* ordered InAlSe₁.₅Te₁.₅, Te_In⁰ (5-fold site) in a sheet, 20-atom cell: HSEsol (remark: doubtful: a missing or small moment may come from starting with too little spin, or none) net spin magnetisation per cell 0.000 μ_B, largest local magnetic moment (spin contribution) 0.000 μ_B
* orthorhombic NiGe, (100) surface plane, 5.3 Å film: PBEsol calculated energy band gap 0.00 eV